DFT results

At the r2SCAN+rVV10 level, Ta(110)-supported Zn5 cluster (lowest-energy 2D structure, lying flat) shows a shortest Zn-Zn distance within the cluster of 2.64 Å, a shortest distance to a surface Ta atom of 2.65 Å, a net Bader charge on the cluster of -1.30 e, a net Hirshfeld spin moment on the cluster of 0.0 μB and an adhesion energy against the free cluster frozen in this shape (positive if bound) of 9.48 eV.
At the r2SCAN+rVV10 level, a supported Zn_6 cluster on bare TiN(100) (lowest-energy 2D structure, lying flat) shows a shortest Zn-Zn distance within the cluster of 2.52 Å, a shortest distance to a surface N atom of 2.14 Å, a net Bader charge on the cluster of -0.11 e, a net Hirshfeld spin moment on the cluster of 0.0 μB and an adhesion energy against the free cluster frozen in this shape (positive if bound) of 5.81 eV.